Computed values

formula  symmetry  system  method  remark  net magnetic moment μ [μB/atom]
Rh3Cr  #221  +3.6% axial strain along [111] at fixed cross-section  DFT (LDA)  -  0.31
CsFeO2  Fd-3m  -  DFT-PBEsol  not the ground state  0.70
Ir9CrV2  #123  -  DFT-HSE06  -  0.18
Mn2Fe2Pd3  Imm2  -  DFT-HSE06  -  2.05
CuNa6S4  #186  -  DFT-HSE06  -  0.09
CrAs2  #34  at a pressure of 10 GPa  DFT-PBEsol  -  0.00
Pt4Co3Fe2  #12  -  DFT-r2SCAN  -  1.53
PdCu2Cr  #225  -  DFT-r2SCAN  not the ground state  1.10
Sn7Fe7F34  #12  -  DFT-HSE06  not the ground state  0.71
PrKS2  #166  -  DFT-PBEsol  -  0.50
Zr4CoN5  #87  ferromagnetic (001) sheets with alternating magnetization  HISS  -  0.00
Al2Co4FeCr  #166  -  DFT-r2SCAN  -  1.01